Computed values

Task: estimate the r2SCAN+rVV10 result for SiH₄/Si(100)-(2×1)-F (one F bonded to each dimer atom) (molecular adsorption, coverage 0.85 nm⁻²).
Answer: closest-contact distance between adsorbate Si and surface F atoms not bonded to each other 3.05 angstrom and largest-magnitude change in Si-H bond length on adsorption (signed) 0.014 angstrom